Compound	Symmetry	Case	Method	d(Nb–O) for the 5th–6th nearest O atoms [Å]	Nb–O stretching force constant for the 5th to 6th nearest O atoms [eV/Å²]
beta-Ga2O3	C2/m	Nb on Ga's site, octahedral Ga site, charge +1, 1 unpaired electron	GGA-PBEsol	2.14	4.2